Calculated properties

Q: What does HSE06 give for HfVSe4 (space group Cmmm, No. 65) (+3% uniaxial strain along [100]) (remark: doubtful: the run may have ended in a false, metastable or unconverged electronic or spin state)?
A: The magnetization M is 0.17 μB per atom.

Task: estimate the MACE-MPA-0 (machine-learned potential) result for FeCoB2 (space group I-4m2, No. 119) (+2% uniaxial strain along [100], other dimensions held).
Answer: energy difference ΔE with respect to the unstrained lattice 3.272 meV per atom and uniaxial stress σ (positive in tension) 6.634 GPa